Computed values

Formula & Space group & System & Theory & Remark & E$_{vac}$ − E$_{CBM}$ [eV] & experiment \\
\hline
InGaSSe & - & $\mathrm{Zn_{Ga}}$ in a sheet, 1/9 substitution & PBE & doubtful & 5.66 & - \\
monoclinic BeZnSTe (010) surface & Cm, no. 8 & t$_{film}$ = 9.7 Å & PBEsol & - & 3.70 & - \\
orthorhombic Sb$_2$Se$_3$ & Pnma, no. 62 & two-dimensional structure, N = 2 layers & LDA & - & 4.35 & Sb2Se3 (Pnma): electron affinity 4.15 eV \\
CuPt-ordered In$_{0.5}$Ga$_{0.5}$Sb (11$\bar{2}$0) surface & - & t$_{film}$ = 4.5 Å & HSE06 & - & 3.57 & - \\
CuI & P4/nmm & sheet, 3 layers & PBE+D3(BJ) & - & 2.93 & CuI (F-43m): electron affinity 2.1 eV \\
orthorhombic AlNbO$_4$ (010) surface & Pbcn, no. 60 & t$_{film}$ = 16.9 Å & PBEsol & - & 4.15 & - \\
diamond-cubic Ge & Fd-3m & (111) surface, 10.0 Å film, hydrogen-capped & PBE & - & 4.18 & - \\
trigonal CuSi$_2$P$_3$ (11$\bar{2}$0) surface & P3m1, no. 156 & t$_{film}$ = 3.7 Å & PBE & - & 4.50 & - \\
tetragonal Li$_4$PH (001) surface & I4$_1$/a, no. 88 & t$_{film}$ = 12.1 Å & PBEsol & - & 2.10 & - \\
orthorhombic Sc$_2$GaN$_3$ (010) surface & Immm, no. 71 & t$_{film}$ = 4.5 Å & PBE & - & 2.63 & - \\
orthorhombic SnHfS$_3$ (010) surface & Pnma, no. 62 & t$_{film}$ = 5.5 Å & PBEsol & - & 4.14 & - \\
HfO$_2$ & - & (001) slab, about 8 Å thick, with tungsten in place of the outermost hafnium & HSE06@PBE & - & 2.98 & - \\
trigonal ScGe$_2$SbSe$_5$ & P3m1, no. 156 & two-dimensional structure, 1 monolayer & optB88-vdW & doubtful & 5.51 & - \\
SiO$_2$ & - & (001) slab, thickness t ≈ 9 Å & r2SCAN & - & 4.42 & - \\
orthorhombic PbSe & Cmcm, no. 63 & two-dimensional structure, 1 monolayer & rev-vdW-DF2 & - & 3.37 & PbSe (Fm-3m): electron affinity 4.2 eV \\
beta-Si$_3$N$_4$ (0001) surface & - & t$_{film}$ = 4.4 Å & rev-vdW-DF2 & - & 4.74 & Si3N4 (amorphous): electron affinity 2 eV \\
InGaP2 & P3m1 & (11-20) surface, 10.0 Å film & r2SCAN & - & 3.82 & - \\
rhombohedral ordered Na$_{0.5}$Li$_{0.5}$Cl (11$\bar{2}$0) surface & R$\bar{3}$m, no. 166 & t$_{film}$ = 7.5 Å & HSE06@PBE & - & 1.51 & - \\
rhombohedral CdPSe$_3$ & R$\bar{3}$, no. 148 & two-dimensional structure, N = 2 layers & LDA & - & 4.80 & - \\
Al2GaAs3 & P3m1 & (11-20) surface, 4.0 Å film & PBE & - & 3.77 & - \\
orthorhombic Al$_3$P$_2$As (010) surface & Imm2, no. 44 & t$_{film}$ = 17.6 Å & PBE+D3 & - & 4.53 & - \\
rhombohedral ordered Mg$_{0.5}$Zn$_{0.5}$O (11$\bar{2}$0) surface & R3m, no. 160 & t$_{film}$ = 8.2 Å & PBE & - & 3.61 & - \\
orthorhombic Ga$_2$AlPAs$_2$ (010) surface & Imm2, no. 44 & t$_{film}$ = 11.9 Å & HSE06@PBE & - & 3.96 & - \\
alpha-HAlO$_2$ (010) surface & - & t$_{film}$ = 4.3 Å & PBEsol & - & 4.61 & - \\
orthorhombic SbGa$_2$P$_2$As (100) surface & Imm2, no. 44 & t$_{film}$ = 3.9 Å & PBE & - & 4.95 & - \\
BiSb3Te6 & - & sheet & HSE06@PBE & - & 4.02 & - \\
orthorhombic Si$_2$CGe (100) surface & Pmn2$_1$, no. 31 & t$_{film}$ = 3.4 Å & LDA & - & 4.30 & - \\
rhombohedral MoSe$_2$ & - & two-dimensional structure, N = 4 layers & PBE & doubtful & 4.16 & - \\
tetragonal SiGe$_5$ (100) surface & I$\bar{4}$m2, no. 119 & hydrogen-terminated film, 6.0 Å thick & PBEsol & - & 3.29 & - \\
hexagonal MoSeTe & P6$_3$mc, no. 186 & two-dimensional structure, N = 3 layers & LDA & doubtful & 5.42 & - \\
trigonal ZrAsBr & P3m1, no. 156 & two-dimensional structure, N = 3 layers & PBEsol & doubtful & 5.73 & - \\
monoclinic WMoSSe$_3$ & Cm, no. 8 & two-dimensional structure, N = 2 layers & PBE & doubtful & 4.09 & - \\